We ran LAK on silver incorporated on the magnesium sublattice in MgHgTe2 in #156 (1/9 substitution) (remark: doubtful: it includes the strain energy of another functional's geometry) and found that its substitution energy is 2.22 eV.
When germanium incorporated on the gallium sublattice in Ti3Ga in #223 (1/8 substitution) is calculated with DFT-LDA (remark: doubtful: it includes the strain energy of another functional's geometry), the substitution energy is -0.34 eV.
When As substituting for O in rhombohedral BiFeO3 in R3c (1 in 18) is calculated with SCAN+rVV10 (remark: doubtful: it includes the strain energy of another functional's geometry), the substitution energy is 5.20 eV.
We ran DFT (PBEsol) on mercury incorporated on the gallium sublattice in Ga2S2Se in #109 (1/12 substitution) (remark: doubtful) and found that its substitution energy is 2.22 eV.
When silicon incorporated on the oxygen sublattice (next to 1 Ti) in BaTiO3 (BTO) in #6 (1/18 substitution) is calculated with HSE06 hybrid DFT (remark: doubtful: the cell isn't fully relaxed), the substitution energy is 9.49 eV.
When palladium incorporated on the vanadium sublattice in Mg2VO4 in #227 (1/4 substitution) is calculated with HSE06 hybrid DFT (remark: doubtful: it includes the strain energy of another functional's geometry), the substitution energy is 8.38 eV.
We ran HSE06 hybrid DFT on vanadium incorporated on the chromium sublattice in CrPO5 in #9 (1/4 substitution) and found that its substitution energy is -2.94 eV.
We ran DFT (PBEsol) on germanium on a lattice site in hcp iron (1/36 substitution) (remark: doubtful: it relaxed to a cell whose proportions differ from the given one's by over 8%) and found that its substitution energy is -0.15 eV.
When sulfur incorporated on the arsenic sublattice in BaCu4As2 in #166 (1/8 substitution) is calculated with r2SCAN meta-GGA, the substitution energy is -0.29 eV.
When Zn substituting for Ga (7-fold site) in Ca3Ni3Ga8 in P-1 (1 in 16) is calculated with r²SCAN+rVV10, the substitution energy is 0.40 eV.
We ran DFT (PBEsol) on carbon incorporated on the nitrogen sublattice (site 2 of 5) in Ga2Al4N5As in #8 (1/10 substitution) and found that its substitution energy is 2.25 eV.
We ran HSE06 hybrid DFT on manganese incorporated on the vanadium sublattice (site 1 of 3) in V3RuRh4 in #38 (1/12 substitution) (remark: doubtful: the cells may be in different spin or electronic states, so their differences needn't come from the stated change) and found that its substitution energy is -1.58 eV.